{"compound": "Te4Zr5", "space_group": "I4/m, No. 87", "method": "GGA-PBEsol", "DOS near EF (about ±0.2 eV) [states/eV per atom]": 0.611}
{"compound": "NY5", "space_group": "R-3m, No. 166", "system": "substitutional P on the N site (P_N), site fraction 1/4", "method": "GGA-PBEsol", "substitutional energy [eV]": 1.05}